First-principles data

Task: estimate the DFT-LDA result for a 2D sheet of Td-tantalum iridium telluride (2 layers thick).
Answer: work function 4.45 eV

Q: What does DFT (PBE) give for ordered Hf$_{0.875}$Zr$_{0.125}$Si (C2, no. 5)?
A: The heat of formation is -0.83 eV per atom.

Q: What does DFT (PBE) give for B2 VFe(110) surface (thickness t = 6.1 Å)?
A: The nearest-neighbor distance averaged over all atoms is 2.420 Å, the vertical distance between the film's topmost and bottommost nuclei is 4.152 Å and the minimum atomic pair distance r$_{min}$ is 2.340 Å.

Task: estimate the HSE06 hybrid DFT result for a 2D sheet of AuAsP$_{2}$Se$_{7}$ (C2, no. 5) (2 layers thick).
Answer: calculated E$_{gap}$ 0.61 eV

Q: What does SevenNet-l3i5 (machine-learned potential) give for Na$_{2}$ZnGeO$_{4}$(010) surface (C2/m, no. 12) (thickness t = 6.1 Å)?
A: The γ$_{surf}$ is 0.55 J/m^2.

Q: What does DFT (PBEsol) give for MnFe$_{2}$(10-10) surface (P-3m1, no. 164) (thickness t = 10.2 Å)?
A: The γ$_{surf}$ is 3.16 J/m^2.

Task: estimate the rVV10 result for the neutral vanadium self-interstitial in NbVMo$_{2}$S$_{8}$ (P-6m2, no. 187) (pure-element reservoirs, 36-atom supercell).
Answer: E$_{form}$ -0.92 eV

Task: estimate the DFT (PBEsol) result for ordered Si$_{0.5}$Ge$_{0.5}$O$_{2}$ (C222$_{1}$, no. 20).
Answer: static relative permittivity 4.8

Task: estimate the DFT (PBEsol) result for a phosphorus-on-oxygen substitution (site 2 of 3) in SnSi$_{2}$O$_{6}$ (C2, no. 5) (substituted fraction x = 1/24).
Answer: substitutional energy 6.10 eV

Task: estimate the r2SCAN meta-GGA result for the (001) surface of NaBiO2 (P21/m) (19.4 Å film) (remark: doubtful: the cells may differ in a second way, such as a distortion that only some of them made, so their differences needn't come from the stated change).
Answer: γ$_{surf}$ -0.55 J/m^2

Task: estimate the PBE0@PBE result for the (110) face of BN (boron nitride) (F-43m, no. 216) (thickness t = 10.2 Å).
Answer: ionisation energy 7.93 eV

Task: estimate the DFT (PBEsol) result for BaPbF$_{2}$ClI (Pm, no. 6).
Answer: heat of formation -2.42 eV per atom

Task: estimate the revPBE result for layered LiMoO$_{2}$(11-20) surface (R-3m, no. 166) (thickness t = 6.9 Å) (remark: doubtful).
Answer: D(E) averaged from about 0.2 eV below to about 0.2 eV above E$_{F}$ 0.156 states/eV per atom

Task: estimate the DFT (PBE) result for an arsenic-on-tellurium substitution in cinnabar-type cadmium telluride (P3$_{1}$21, no. 152) (substituted fraction x = 1/12) (remark: doubtful).
Answer: substitutional energy 1.18 eV

Q: What does PW91 give for ordered Al$_{0.5}$Ga$_{0.5}$As(010) surface (Cm, no. 8) (thickness t = 9.9 Å) (remark: doubtful: it includes the strain energy of another functional's geometry)?
A: The γ$_{surf}$ is 0.57 J/m^2.

Task: estimate the DFT (PBEsol) result for AgCuIn6 (C2/m).
Answer: minimum atomic pair distance r$_{min}$ 2.627 Å